{"formula": "Ba₂Cu₂HfSe₅", "sg": "No. 12", "case": "holes", "xc": "HSE06+SOC", "highest power factor normalised by the relaxation time at room temperature [×10¹⁰ W/(m K² s)]": 5.8, "highest power factor normalised by the relaxation time at 600 K [×10¹⁰ W/(m K² s)]": 18, "highest power factor normalised by the relaxation time at 900 K [×10¹⁰ W/(m K² s)]": 31}
{"formula": "wurtzite-derived Zn₃WN₄", "case": "holes", "xc": "r2SCAN+SOC", "highest power factor normalised by the relaxation time at room temperature [×10¹⁰ W/(m K² s)]": 8.3, "highest power factor normalised by the relaxation time at 600 K [×10¹⁰ W/(m K² s)]": 19, "highest power factor normalised by the relaxation time at 900 K [×10¹⁰ W/(m K² s)]": 27}
{"formula": "SrCa3Ti4O12", "sg": "Pm", "case": "electrons", "xc": "HSE06+SOC", "highest power factor normalised by the relaxation time at room temperature [×10¹⁰ W/(m K² s)]": 21, "highest power factor normalised by the relaxation time at 600 K [×10¹⁰ W/(m K² s)]": 58, "highest power factor normalised by the relaxation time at 900 K [×10¹⁰ W/(m K² s)]": 93}
{"formula": "Ca₂Ga₂SiO₆(OH)₂", "sg": "No. 121", "case": "electrons", "xc": "HSE06+SOC", "highest power factor normalised by the relaxation time at room temperature [×10¹⁰ W/(m K² s)]": 2.8, "highest power factor normalised by the relaxation time at 600 K [×10¹⁰ W/(m K² s)]": 7.7, "highest power factor normalised by the relaxation time at 900 K [×10¹⁰ W/(m K² s)]": 14}
{"formula": "Zn₄OF₆", "sg": "No. 137", "case": "holes", "xc": "r2SCAN+SOC", "highest power factor normalised by the relaxation time at room temperature [×10¹⁰ W/(m K² s)]": 19, "highest power factor normalised by the relaxation time at 600 K [×10¹⁰ W/(m K² s)]": 23, "highest power factor normalised by the relaxation time at 900 K [×10¹⁰ W/(m K² s)]": 23}
{"formula": "paraelectric SbSI", "sg": "Pnma", "case": "holes", "xc": "r2SCAN+SOC", "highest power factor normalised by the relaxation time at room temperature [×10¹⁰ W/(m K² s)]": 16, "highest power factor normalised by the relaxation time at 600 K [×10¹⁰ W/(m K² s)]": 34, "highest power factor normalised by the relaxation time at 900 K [×10¹⁰ W/(m K² s)]": 47}
{"formula": "ThFe₄P₁₂", "sg": "No. 204", "case": "holes", "xc": "HSE06+SOC", "maximum PF/τ at 900 K with a Seebeck coefficient of at least 100 μV/K in magnitude [×10¹⁰ W/(m K² s)]": 11}
{"formula": "Sr₃GeO", "sg": "No. 62", "case": "electrons", "xc": "HSE06+SOC", "highest power factor normalised by the relaxation time at room temperature [×10¹⁰ W/(m K² s)]": 4.4, "highest power factor normalised by the relaxation time at 600 K [×10¹⁰ W/(m K² s)]": 13, "highest power factor normalised by the relaxation time at 900 K [×10¹⁰ W/(m K² s)]": 22}
{"formula": "HfZr3O8", "sg": "P-1", "case": "holes", "xc": "HSE06+SOC", "highest power factor normalised by the relaxation time at room temperature [×10¹⁰ W/(m K² s)]": 15, "highest power factor normalised by the relaxation time at 600 K [×10¹⁰ W/(m K² s)]": 25, "highest power factor normalised by the relaxation time at 900 K [×10¹⁰ W/(m K² s)]": 34}
{"formula": "Rb₂Hg₂PdCl₈", "sg": "No. 12", "case": "electrons", "xc": "r2SCAN+SOC", "highest power factor normalised by the relaxation time at room temperature [×10¹⁰ W/(m K² s)]": 13, "highest power factor normalised by the relaxation time at 600 K [×10¹⁰ W/(m K² s)]": 17, "highest power factor normalised by the relaxation time at 900 K [×10¹⁰ W/(m K² s)]": 18}
{"formula": "Al(SO₄)(OH)", "sg": "No. 15", "case": "electrons", "xc": "r2SCAN+SOC", "highest power factor normalised by the relaxation time at room temperature [×10¹⁰ W/(m K² s)]": 2.9, "highest power factor normalised by the relaxation time at 600 K [×10¹⁰ W/(m K² s)]": 8.1, "highest power factor normalised by the relaxation time at 900 K [×10¹⁰ W/(m K² s)]": 15}
{"formula": "NaBrO₂·3H₂O", "sg": "No. 2", "case": "electrons", "xc": "r2SCAN+SOC", "highest power factor normalised by the relaxation time at room temperature [×10¹⁰ W/(m K² s)]": 13, "highest power factor normalised by the relaxation time at 600 K [×10¹⁰ W/(m K² s)]": 27, "highest power factor normalised by the relaxation time at 900 K [×10¹⁰ W/(m K² s)]": 39}
{"formula": "Mg₂ZnSe₂S", "sg": "No. 36", "case": "electrons", "xc": "r2SCAN+SOC", "highest power factor normalised by the relaxation time at room temperature [×10¹⁰ W/(m K² s)]": 1.9, "highest power factor normalised by the relaxation time at 600 K [×10¹⁰ W/(m K² s)]": 5.2, "highest power factor normalised by the relaxation time at 900 K [×10¹⁰ W/(m K² s)]": 9.3}
{"formula": "TaMoN", "sg": "No. 129", "case": "holes", "xc": "r2SCAN+SOC", "remark": "The undoped crystal's own electrons and holes change the coefficient by 10 μV/K or more up to 10²¹ per cm³ at 300 K, up to 10²¹ at 600 K and up to 10²¹ at 900 K, and the second set's often at heavier doping and lower temperature too. Those values hang on the overlap, and on giving electrons and holes the same relaxation time. r2SCAN can close a real gap. HSE06 gives these bands no gap", "highest power factor normalised by the relaxation time at room temperature [×10¹⁰ W/(m K² s)]": 0.13, "highest power factor normalised by the relaxation time at 600 K [×10¹⁰ W/(m K² s)]": 1.1, "highest power factor normalised by the relaxation time at 900 K [×10¹⁰ W/(m K² s)]": 2.6}
{"formula": "tetragonal Na3PS4", "sg": "P-421c", "case": "electrons", "xc": "r2SCAN+SOC", "highest power factor normalised by the relaxation time at room temperature [×10¹⁰ W/(m K² s)]": 3.2, "highest power factor normalised by the relaxation time at 600 K [×10¹⁰ W/(m K² s)]": 8.7, "highest power factor normalised by the relaxation time at 900 K [×10¹⁰ W/(m K² s)]": 16}
{"formula": "dibismuth triselenide", "sg": "No. 12", "case": "electrons", "xc": "HSE06+SOC", "highest power factor normalised by the relaxation time at room temperature [×10¹⁰ W/(m K² s)]": 3.8, "highest power factor normalised by the relaxation time at 600 K [×10¹⁰ W/(m K² s)]": 11, "highest power factor normalised by the relaxation time at 900 K [×10¹⁰ W/(m K² s)]": 18}